DFT results

crystal, symmetry, system, theory, remark, result
dissociation of adsorbed SiClI₂ into SiI₂* and Cl* on Si-terminated t-WSi₂(112) (tetragonal), -, -, harmonic transition-state theory on r²SCAN+rVV10//rev-vdW-DF2, the same calculation in rev-vdW-DF2 missed its lab check on barriers; a pose with a barely broken bond is lower; no saddle was found on the path, "log10 of the backward rate constant in s⁻¹ (300 °C, per site at unit coverages) 6.2"
gas-phase dissociative attachment (e + SiF(SH) → SH⁻ + SiF), -, -, PBE0-D3(BJ)//ωB97X-D3(BJ), not checked against measurements, thermochemical threshold energy at 0 K 1.53 eV
"N-doped amorphous Ga-Zn-O (one N_O, Ga:Zn = 1:5)", -, "E_F = E_CBM, μ referenced to ½N₂ and ½O₂", DD-PBE0, "a learned potential made the glass; not checked against measurements, and a related check on crystals missed; a single hole may be bound too weakly", standard deviation over sites of the formation energy (charge 0) 0.18 eV
the gas-phase ion-pair formation e⁻ + CF3OH → CF3O⁻ + H⁺ + e⁻, -, parent molecule: trifluoromethanol, r²SCAN-D4//ωB97X-D3(BJ), not checked against measurements, thermochemical threshold energy at 0 K 14.06 eV
short-circuited RuAl(110)/wurtzite AlN(0001)/RuAl(110) capacitor, -, "ferroelectric thickness 8 cation layers, mismatch strain applied to CsCl-type RuAl, abrupt junctions, one domain, layer 1 next to the electrode that P points away from", r²SCAN+rVV10, not checked against measurements; the electrode is strained by up to 6.2%; an electrode reconstructed, out-of-plane polar cation-anion offset in cation plane 1 0.58 Å; out-of-plane polar cation-anion offset in cation plane 2 0.59 Å; out-of-plane polar cation-anion offset in cation plane 3 0.59 Å; out-of-plane polar cation-anion offset in cation plane 4 0.59 Å; out-of-plane polar cation-anion offset in cation plane 5 0.59 Å; out-of-plane polar cation-anion offset in cation plane 6 0.59 Å
amorphous In-Zn-O with In:Zn = 5:1, -, "In atom (bonded to 6 O; 2.61 Å from the defect) at interstitial H (charge +1; as a hydroxyl; nearest metals In at 2.4 Å, Zn at 2.5 Å, In at 2.6 Å, Zn at 2.9 Å and In at 3.2 Å)", HSE06 on r²SCAN geometries, "such values missed their lab check, which had only other elements; a learned potential made the glass", quadrupole coupling C_Q of ¹¹⁵In 121 MHz
"HfO₂, antipolar o-phase (Pbca), Sc on 6.25% of cation sites, 1.56% of O sites vacant for charge compensation and another 3.12% of O sites vacant without compensation", -, "fully relaxed, single Hf₃₀Sc₂O₆₁ SQS", PBEsol, not checked against measurements, energy relative to the polar Pca21 phase -13.4 meV per formula unit
W, Im-3m, "free-standing 1.7 nm diameter [100] nanowire, 45 atoms per repeat", RPBE on rescaled r²SCAN geometries, -, density of states at the Fermi level 0.813 states/(eV atom)
"shorted FeCAP made of (001)-oriented Pca21 Hf₀.₅Zr₀.₅O₂ and (111)-oriented, titanium-terminated TiN electrodes", -, "8 cation planes thick, ordered alloy, rock-salt TiN strained to fit the film, abrupt single-domain model, polarization counted from cubic fluorite, polarized from bottom to top, with one O vacancy between cation planes 4 and 5 from the bottom, on a site that is threefold in the bulk, one per 79 Å², neutral cell", PBEsol with a finer k-mesh on r²SCAN+rVV10 geometries, not checked against measurements; the film became distorted at an interface, "vacancy formation energy (relative to O2 at 0 K, uncorrected) 6.37 eV"
amorphous InGaZnO₄ with a low mass density of 5.53 g cm⁻³, -, "O atom (bonded to 1 In, 1 Ga and 2 Zn; 2.55 Å from the defect) at interstitial H (charge -1; as H on metal; nearest metals Zn at 1.7 Å, Zn at 1.9 Å, Zn at 2.1 Å, Ga at 2.7 Å and Zn at 2.7 Å)", r²SCAN, such values missed their lab check; a learned potential made the glass; usually not the lowest form at this charge, quadrupole coupling C_Q of ¹⁷O -3.92 MHz; field-gradient asymmetry η 0.20
Ta at the Cu(111)/Ru(0001) coincidence interface, -, "solute coverage 1 atom per 0.72 nm², 13:12 coincidence cell, 16.1° rotation, Ru strained -2.7% and -2.7%", RPBE, "the same calculation in r2SCAN missed its lab check; an idealized interface, with no sites tried inside the Ru; the conductor would break within itself first", Rice-Wang change in the work of separation per solute atom (negative if embrittling) (solute on the Ru fracture surface) 0.78 eV
Al on Zr's site in a stack of orthorhombic Hf0.5Zr0.5O2 between TiN(111) electrodes, -, "2.8 Å from the electrode's outer plane at interface 1, at a site bonded to 6 O, 6.3×10¹³ per cm²", r²SCAN, one site in one model; the oxide holds a little charge at the Fermi level; only its sign was checked against measurements, shift of the electron barrier (positive if the effective work function rises) 0.08 eV
"thermal ALD of NbSi2 on Si-terminated NbSi2(10-12) from Nb(N(CH3)2)5, then SiH2I2", -, "doses: 10 Pa for 2 s then 100 Pa for 10 s, with 5 s purges", a mean-field microkinetic model on r²SCAN+rVV10//rev-vdW-DF2 (worse than guessing on published processes), "this model missed its lab check; growth from the precursor alone may be false; the model has no sink for the precursor's carbon, so any that stays limits growth; some by-products' volatility is assumed; saturation is unsure, as dense layers rebuild the surface; self-limited growth", net Nb growth per cycle (400 °C) 0.87 atoms/nm²; net Si growth per cycle (400 °C) 1.7 atoms/nm²
wurtzite GaN with 33.3% In on the cation sublattice, -, "(0001) film, -2% epitaxial strain, one Ga₃₂In₁₆N₄₈ SQS supercell, single-domain state", r²SCAN+rVV10, this method missed its lab check, "piezoelectric constant d33,f of a clamped film (along its normal) 1.97 pm/V"
4H-SiC, -, "nitrogen at an interstitial site (Nᵢ), M_tot = 1 μ_B at q = +2, M_tot = 0 μ_B at q = +1", r²SCAN, one charge would lose its carrier to a band; such energies were too low in their lab check, vertical emission energy if radiative (electron capture at charge +2) 2.30 eV; vertical photoionization energy (hole release from charge +2) 0.30 eV
"methylated amorphous SiO2 (a model of SiOCH), with 2.8 Si-CH3 and 1.4 OH per nm², carrying the product of O-H* + RuCp2 → O-Ru(C5H5)* + CpH", -, "H2 adsorbed, A = 1.45 nm² per cell", optB88-vdW//r²SCAN+rVV10, not checked against measurements; one patch of a glass that a learned potential made; the slab may have a lower form, molecular adsorption energy (negative if bound) -0.35 eV